Computed values

a-SiO2 functionalized with OH at 4.1 groups/nm², Si atom (in C2H8NOSi; bonded to H, O and N, and to O of the surface) of the adsorbed product of the step O-SiH(NMe2)2* + H2O → O-SiH(NMe2)(OH)* + HNMe2 (earlier: SiH(NMe2)3 binds at O-H and loses NMe2 as HNMe2), surface coverage 0.69 nm⁻²
functional: PBEsol ΔSCF on r²SCAN+rVV10 geometries
remark: not checked against measurements; one small patch, and a learned potential made the glass; the surface is metastable, as it has a lower form; the product may have lower forms
core-level Si 2p3/2 binding-energy shift (relative to Si bonded to H and 3 N in gaseous SiH(NMe2)3): 1.27 eV